Calculated properties

When GaZr3Se (Cmcm) is calculated with PBEsol, the ΔH_f is -0.78 eV atom⁻¹.
When PdRh (P-3m1) is calculated with PET-OMat-S (machine-learned potential), the ΔH_f is 0.06 eV atom⁻¹.
We ran r²SCAN on RhSc6As2 (P-62m) and found that its ΔH_f is -0.97 eV atom⁻¹.
We ran r²SCAN on HfSc4N5 (Immm) and found that its ΔH_f is -2.20 eV atom⁻¹.
We ran PBEsol on Hf2Pd3In (P-3m1) and found that its ΔH_f is -0.68 eV atom⁻¹.
When NiPd2CoFeMn3 (C2/m) is calculated with MACE-MPA-0 (machine-learned potential), the ΔH_f is -0.01 eV atom⁻¹.
We ran r²SCAN on Rb2PuO2Br4 (C2/m) (remark: doubtful: it includes the strain energy of another functional's geometry) and found that its ΔH_f is -2.13 eV atom⁻¹.
We ran LAK on BSi2As (I-42d) (remark: doubtful: it includes the strain energy of another functional's geometry) and found that its ΔH_f is -0.05 eV atom⁻¹.